DFT results

When YNbO4 in P21/c is calculated with GGA-PBEsol, the hole mass (harmonic mean over directions) is 4.275 m_e.